r2SCAN predicts that a neutral missing O atom (v<sub>O</sub>) (next to 2 Ni and 2 Ti) in orthorhombic NiTi<sub>2</sub>O<sub>5</sub> [Cmcm, orthorhombic] (supercell of 48 atoms) has an average displacement of first-nearest-neighbor atoms away from the defect site of 0.050 Å and a largest displacement of a host atom of 0.215 Å.
r2SCAN gives a neutral missing Ta atom (v<sub>Ta</sub>) in rhombohedral Mg<sub>3</sub>TiTa<sub>3</sub>N<sub>8</sub> [R-3m, rhombohedral] (supercell of 30 atoms) an average displacement of first-nearest-neighbor atoms away from the defect site of 0.161 Å and a largest displacement of a host atom of 0.265 Å.
r2SCAN gives a neutral Nb-on-vanadium antisite (Nb<sub>V</sub>) in cubic TiNbVSn [F-43m, cubic] (supercell of 32 atoms) (remark: doubtful) an average displacement of first-nearest-neighbor atoms away from the defect site of 0.037 Å and a largest displacement of a host atom of 0.041 Å.
r2SCAN+D3(BJ) predicts that a neutral Hf vacancy (site 1 of 2) in Hf2Zr2NbS10 [P3m1] (45-atom cell) has an average displacement of first-nearest-neighbor atoms away from the defect site of -0.255 Å and a largest displacement of a host atom of 0.764 Å.
r2SCAN predicts that a neutral missing Au atom (v<sub>Au</sub>) in orthorhombic RbKAuP [Amm2, orthorhombic] (supercell of 32 atoms) has an average displacement of first-nearest-neighbor atoms away from the defect site of 0.124 Å and a largest displacement of a host atom of 0.199 Å.
r2SCAN gives a neutral Ti-on-Cu antisite (Ti<sub>Cu</sub>) (9-fold site) in tetragonal MgTiCu<sub>4</sub> [P4/mmm, tetragonal] (supercell of 24 atoms) an average displacement of first-nearest-neighbor atoms away from the defect site of 0.089 Å and a largest displacement of a host atom of 0.111 Å.
r2SCAN predicts that a neutral missing N atom (Va<sub>N</sub>) (next to 4 Hf, 1 Ti and 1 V) in tetragonal HfTi<sub>2</sub>VN<sub>4</sub> [P4mm, tetragonal] (supercell of 32 atoms) has an average displacement of first-nearest-neighbor atoms away from the defect site of -0.002 Å and a largest displacement of a host atom of 0.054 Å.
HSE06+D3 gives a neutral missing H atom (v<sub>H</sub>) (site 2 of 2) in monoclinic LiH<sub>3</sub>O<sub>2</sub> [C2/m, monoclinic] (supercell of 48 atoms) an average displacement of first-nearest-neighbor atoms away from the defect site of -0.094 Å and a largest displacement of a host atom of 0.439 Å.
HSE06 gives a neutral Ti-on-Si antisite in TiSiO4 [P-421m] (48-atom cell) an average displacement of first-nearest-neighbor atoms away from the defect site of 0.122 Å and a largest displacement of a host atom of 0.151 Å.
r2SCAN predicts that a neutral Ga-on-P antisite (Ga<sub>P</sub>) (site 2 of 2) in rhombohedral InGa<sub>3</sub>P<sub>2</sub>Sb<sub>2</sub> [R3m, rhombohedral] (supercell of 32 atoms) has an average displacement of first-nearest-neighbor atoms away from the defect site of -0.010 Å and a largest displacement of a host atom of 0.033 Å.
r2SCAN gives a neutral missing Zn atom (v<sub>Zn</sub>) (next to 1 Co, 2 Mg and 9 Zn) in triclinic MgCoZn<sub>11</sub> [P-1, triclinic] (supercell of 26 atoms) an average displacement of first-nearest-neighbor atoms away from the defect site of -0.076 Å and a largest displacement of a host atom of 0.515 Å.
r2SCAN gives a neutral K vacancy (site 2 of 2) in K4Hf5O12 [P-3m1] (42-atom cell) an average displacement of first-nearest-neighbor atoms away from the defect site of 0.013 Å and a largest displacement of a host atom of 0.044 Å.
r2SCAN predicts that a neutral missing Ga atom (v<sub>Ga</sub>) (site 4 of 7) in triclinic Ga<sub>7</sub>NP<sub>2</sub>As<sub>4</sub> [P1, triclinic] (supercell of 28 atoms) has an average displacement of first-nearest-neighbor atoms away from the defect site of -0.251 Å and a largest displacement of a host atom of 0.740 Å.
r2SCAN predicts that a neutral missing Sb atom (v<sub>Sb</sub>) (site 2 of 3) in rhombohedral Ga<sub>6</sub>AsSb<sub>5</sub> [R3, rhombohedral] (supercell of 24 atoms) has an average displacement of first-nearest-neighbor atoms away from the defect site of -0.802 Å and a largest displacement of a host atom of 2.791 Å.
HSE06 gives a neutral missing S atom (v<sub>S</sub>) (site 2 of 4) in trigonal Cd<sub>3</sub>Zn<sub>3</sub>S<sub>4</sub>Te<sub>2</sub> [P3m1, trigonal] (supercell of 36 atoms) an average displacement of first-nearest-neighbor atoms away from the defect site of -0.303 Å and a largest displacement of a host atom of 0.406 Å.
r2SCAN gives a neutral O vacancy in Fr2MoOCl5 [I4mm] (36-atom cell) an average displacement of first-nearest-neighbor atoms away from the defect site of 0.448 Å and a largest displacement of a host atom of 0.448 Å.
r2SCAN gives a neutral missing N atom (v<sub>N</sub>) (site 1 of 2) in monoclinic CaLaN<sub>4</sub> [C2, monoclinic] (supercell of 24 atoms) an average displacement of first-nearest-neighbor atoms away from the defect site of -0.508 Å and a largest displacement of a host atom of 0.522 Å.
r2SCAN gives a neutral missing Rb atom (v<sub>Rb</sub>) in tetragonal Rb<sub>2</sub>TeO<sub>4</sub> [I4/mmm, tetragonal] (supercell of 35 atoms) an average displacement of first-nearest-neighbor atoms away from the defect site of 0.040 Å and a largest displacement of a host atom of 0.085 Å.
r2SCAN gives a neutral Mo-on-vanadium antisite (Mo<sub>V</sub>) (next to 4 Mo, 4 Pd and 6 V) in tetragonal V<sub>3</sub>Mo<sub>2</sub>Pd [P4/mmm, tetragonal] (supercell of 24 atoms) an average displacement of first-nearest-neighbor atoms away from the defect site of 0.031 Å and a largest displacement of a host atom of 0.148 Å.
r2SCAN gives a neutral missing Te atom (v<sub>Te</sub>) (next to 1 Mg and 3 Zn) in orthorhombic ordered Mg<sub>0.5</sub>Zn<sub>0.5</sub>Te [Pnma, orthorhombic] (supercell of 32 atoms) an average displacement of first-nearest-neighbor atoms away from the defect site of -0.172 Å and a largest displacement of a host atom of 1.411 Å.
r2SCAN gives a neutral Ca-on-Ba antisite (Ca<sub>Ba</sub>) in tetragonal BaSrCa<sub>2</sub>Pt [P4/mmm, tetragonal] (supercell of 30 atoms) an average displacement of first-nearest-neighbor atoms away from the defect site of -0.082 Å and a largest displacement of a host atom of 0.099 Å.
r2SCAN predicts that a neutral missing vanadium atom (Va<sub>V</sub>) in trigonal VHfNbC<sub>3</sub> [P3m1, trigonal] (supercell of 24 atoms) has an average displacement of first-nearest-neighbor atoms away from the defect site of 0.072 Å and a largest displacement of a host atom of 0.122 Å.
r2SCAN gives a neutral missing Al atom (v<sub>Al</sub>) (next to 9 Al and 2 Mn) in orthorhombic MnCoAl<sub>12</sub> [Amm2, orthorhombic] (supercell of 28 atoms) an average displacement of first-nearest-neighbor atoms away from the defect site of -0.036 Å and a largest displacement of a host atom of 0.134 Å.
r2SCAN gives a neutral Ag-on-Cu antisite (Ag<sub>Cu</sub>) in cubic AgCu<sub>4</sub>In [F-43m, cubic] (supercell of 24 atoms) an average displacement of first-nearest-neighbor atoms away from the defect site of 0.076 Å and a largest displacement of a host atom of 0.088 Å.
PBEsol predicts that a neutral missing Fe atom (v<sub>Fe</sub>) (site 2 of 4) in rhombohedral MgSc<sub>3</sub>Fe<sub>8</sub> [R3m, rhombohedral] (supercell of 36 atoms) has an average displacement of first-nearest-neighbor atoms away from the defect site of 0.017 Å and a largest displacement of a host atom of 0.066 Å.
r2SCAN+rVV10 gives a neutral Mo-on-Se antisite (Mo<sub>Se</sub>) (site 3 of 7) in trigonal WMo<sub>3</sub>SSe<sub>7</sub> [P3m1, trigonal] (supercell of 36 atoms) an average displacement of first-nearest-neighbor atoms away from the defect site of -0.089 Å and a largest displacement of a host atom of 0.089 Å.
r2SCAN predicts that a neutral Br-on-Cl antisite (Br<sub>Cl</sub>) in tetragonal ordered LiCl<sub>0.5</sub>Br<sub>0.5</sub> [P-4m2, tetragonal] (supercell of 32 atoms) has an average displacement of first-nearest-neighbor atoms away from the defect site of 0.126 Å and a largest displacement of a host atom of 0.126 Å.
r2SCAN predicts that a neutral missing S atom (v<sub>S</sub>) (next to 3 In and 1 Mg) in rhombohedral Mg<sub>2</sub>TiIn<sub>3</sub>S<sub>8</sub> [R-3m, rhombohedral] (supercell of 28 atoms) has an average displacement of first-nearest-neighbor atoms away from the defect site of -0.069 Å and a largest displacement of a host atom of 1.032 Å.
r2SCAN gives a neutral La-on-Y antisite (La<sub>Y</sub>) in tetragonal LaYSbO<sub>2</sub> [I4mm, tetragonal] (supercell of 25 atoms) an average displacement of first-nearest-neighbor atoms away from the defect site of 0.036 Å and a largest displacement of a host atom of 0.127 Å.
r2SCAN gives a neutral Cl vacancy in Rb2PdF2Cl2 [Pmm2] (28-atom cell) an average displacement of first-nearest-neighbor atoms away from the defect site of 0.027 Å and a largest displacement of a host atom of 0.193 Å.
r2SCAN predicts that a neutral P vacancy in BaZn2GaP [I4mm] (25-atom cell) has an average displacement of first-nearest-neighbor atoms away from the defect site of 0.210 Å and a largest displacement of a host atom of 0.376 Å.
r2SCAN gives a neutral In-on-Al antisite (In<sub>Al</sub>) in rhombohedral ScIn<sub>2</sub>AlO<sub>6</sub> [R3, rhombohedral] (supercell of 40 atoms) an average displacement of first-nearest-neighbor atoms away from the defect site of 0.179 Å and a largest displacement of a host atom of 0.217 Å.